DFT results

hafnium cobalt phosphide HfCo2P2 (space group I4/mmm)
functional: DFT-r2SCAN
maximum local spin magnetic moment μ_spin within a sphere: 0.76 Bohr magnetons

6H-SrMnO3 (space group P63/mmc)
functional: r2SCAN+U
maximum local spin magnetic moment μ_spin within a sphere: 2.51 Bohr magnetons
splitting between spin-up and spin-down bands averaged over the top 1 eV of filled states: 0.008 eV
avg. spin splitting (CBM to CBM + 1 eV): 0.005 eV
energy by which the best altermagnetic configuration is favored over the best non-altermagnetic one: 3.5 meV per magnetic atom
measured: SrMnO3 (cubic perovskite, Pm-3m): ordered moment = 2.6 μB (for Mn)